DFT results

Nd3Ru2Ge2 (Pbcm, no. 57) by r2SCAN => density of electronic states at ε_F 0.35 per eV per atom
CsYHgSe3 (Cmcm, no. 63) by r2SCAN+rVV10 => mean Bader atomic volume of cesium 37.4 Å^3, mean Bader atomic volume of yttrium 15.3 Å^3, mean Bader atomic volume of mercury 24.1 Å^3, mean Bader atomic volume of selenium 36.2 Å^3